| crystal | symmetry | case | functional | average DOS within approximately ±0.4 eV of the Fermi level [states/eV per atom] |
|---|---|---|---|---|
| Mg2Hf2Ti | I4/mmm | neutral Hf vacancy, 25-atom cell | r2SCAN+SOC | 0.744 |